Ru(0001) slab with adsorbed cyclo[C(C(CH2)2)CH(O)CHC(C)CHCH] was studied in RPBE//rev-vdW-DF2 (remark: the same calculation in rev-vdW-DF2 missed its lab check), where its formation energy (against CH4(g), H2O(g) and H2(g)) equals 12.87 eV.

interstitial H near the interface of amorphous Al2O3 on amorphous InGaZnO4 (1.7 Å into the amorphous InGaZnO4 from interface 2, bonded to 1 O at charge +1, bonded to 1 In at charge -1, Fermi level at the VBM of amorphous InGaZnO4, against H2 molecules) was studied in HISS (remark: one site in one model; not checked against measurements), where its formation energy (charge +1) equals -3.58 eV and its formation energy (charge -1) equals 4.20 eV.

Within HSE06 hybrid DFT, interstitial H near the interface of Hf0.5Zr0.5O2/SiO2 on Si(001) (1.0 Å into the Si from interface 1, the upper (001) face of Si against SiO2, bonded to 2 Si at charge +1, bonded to 1 Si at charge -1, Fermi level at the VBM of Si, against H2 molecules) (remark: one site in one model; a lower state of another sort isn't counted; not checked against measurements) is found to have a formation energy (charge 0) of 1.61 eV.

CH2 adsorbed on Rh(111) precovered with 7.9 CH3 per nm² (1.01 nm² cell) was studied in RPBE//rev-vdW-DF2 (remark: the same calculation in rev-vdW-DF2 missed its lab check on clean surfaces; the layer rearranges into a higher form than its reference, and a lower one may exist; the search may have missed a lower arrangement of the layer), where its formation energy (against CH4(g) and H2(g)) equals 2.22 eV and its change in adsorption energy from the clean surface (positive if weaker) equals 1.03 eV.

CH3CC adsorbed on Si-terminated IrSi(011) (axes b < a < c) was studied in RPBE//rev-vdW-DF2 (remark: the same calculation in rev-vdW-DF2 missed its lab check), where its formation energy (against CH4(g) and H2(g)) equals 4.41 eV.

SiH2Cl on Si-terminated tetragonal MoSi2(112) with 12.1 preadsorbed O atoms per nm² (1.24 nm² cell) was studied in optB88-vdW//rev-vdW-DF2 (remark: the same calculation in rev-vdW-DF2 missed its lab check on clean surfaces; the surface itself rearranges; the layer has a lower arrangement that the search missed; may include a further rebuilding of the surface), where its formation energy (against SiH4(g), HCl(g) and H2(g)) equals -1.27 eV.

Within optB88-vdW//rev-vdW-DF2, Mo(N(CH3)2)2 adsorbed on a (110)-oriented, silicon-terminated Mo5Si3 substrate (remark: the same calculation in rev-vdW-DF2 missed its lab check) is found to have a formation energy (against Mo(s), CH4(g), NH3(g) and H2(g)) of 2.68 eV.

Within rev-vdW-DF2, Ir(CH2CHCH)(CO)3/Ir(111) (remark: this method missed its lab check; some starts fell apart, so it may be short-lived) is found to have a formation energy (against Ir(s), CH4(g), H2O(g) and H2(g)) of 6.33 eV.